Calculated properties

Within Slack's formula on r2SCAN's elastic constants, Bi6PbO12 in P-1 is found to have a Slack-model lattice thermal conductivity κL at room temperature of 1.0 W/m-K.
Within DD-RSH-CAM with spin-orbit coupling, Ga2CaGe2As2 in R-3m is found to have a calculated band gap of 0.49 eV.
Within r2SCAN+rVV10, InLiSb2 in Pca2_1 is found to have a total magnetic moment per atom of 0.00 μB/atom.
Within HSE06 with spin-orbit coupling where it matters, averaged at 300 K, over all directions, Lu2Ca2NaAsSe2S2 in C2/m (carriers: holes) is found to have a ⟨mh*⟩ (HSE06) of 0.55 m₀.